Computed values

Within LAK on r2SCAN geometries, Hf-doped Zn2SnO4 (P4122), 6.25% Hf_Zn, 1.5×10²¹ cm⁻³ (periodic array of neutral dopants, site beside 6 O, at the undoped r2SCAN lattice, site symmetry 2, no spin-orbit coupling) (remark: not checked against measurements; another form is close in energy, and other methods may prefer it) is found to have a mean position above E_v of the Hf d level in the conduction band of 5.60 eV, a minimum energy E_min of the Hf d-derived band in the CB (vs. VBM) of 4.92 eV, a Hf d-level top in the CB (relative to VBM) of 6.29 eV, a filling factor of the Hf d level inside the conduction band (CB) of 0.0 % and a Hf character of the Hf d level in the conduction band of 42 %.